Q: What does DFT (PBEsol) give for the (100) surface of Sr2Cu2ZnO2S2 (space group I4/mmm) (4.0 Å film)?
A: The surface energy γ is 0.81 J m-2.

Q: What does vdW-DF-cx give for the (110) orthorhombic InCu3O2 surface (space group Cmce) (9.2 Å thick layer) (remark: doubtful: it includes the strain energy of another functional's geometry)?
A: The surface energy γ is 0.72 J m-2.

Q: What does DFT (PBEsol) give for the (11-20) trigonal NaCuBrI surface (space group P3m1) (8.7 Å thick layer)?
A: The surface energy γ is 0.12 J m-2.

Q: What does hybrid DFT (HSE06) give for the (100) orthorhombic CaInClBr2 surface (space group Cmcm) (8.5 Å thick layer)?
A: The surface energy γ is 0.24 J m-2.